Computed values

| Formula | Symmetry | System | Functional | Distance from Te to its nearest atom (in the bulk, charge +2) [Å] | Löwdin charge of Te (in the bulk, charge +2) [e] |
|---|---|---|---|---|---|
| Ge | Fd-3m | Te on Ge's site at the perfect screw dislocation, Burgers vector 1/2⟨110⟩, line along ⟨110⟩, core structure: glide set, reconstructed with a double period, one defect per 16.1 Å of line | r²SCAN | 2.72 | 0.38 |